Calculated properties

Calculations on TiCrC$_2$ [R$\bar{3}$m, #166] (uniaxial strain ∥ [0001]: -2.4%) with PBE yield a density of states N(E) averaged over approximately E$_F$ ± 0.2 eV of 0.584 states/eV per atom, an average v$_F$ of 2.607 10⁵ m/s, a strain-induced change in total energy of 7.910 meV per atom and a uniaxial stress σ (positive in tension) of -11.18 GPa.